| Crystal | Symmetry | Functional | Result |
|---|---|---|---|
| monoclinic Ca3Ga2Ge4O14 | C2, #5 | r²SCAN | average Ca Bader charge 1.66 e; average Ga Bader charge 1.97 e; average Ge Bader charge 2.46 e; average O Bader charge -1.34 e |
| rhombohedral Ge3As2Se6 | R-3m, #166 | r2SCAN+rVV10 | average Ge Bader charge 0.72 e; average As Bader charge 0.60 e; average Se Bader charge -0.56 e |
| rhombohedral Cs6OBr3 | R-3c, #167 | r2SCAN+rVV10 | average Cs Bader charge 0.73 e; average O Bader charge -1.46 e; average Br Bader charge -0.86 e |
| tetragonal Ti4VCo5 | P4/mmm, #123 | r²SCAN | average Ti Bader charge 1.32 e; average V Bader charge 0.87 e; average Co Bader charge -1.23 e |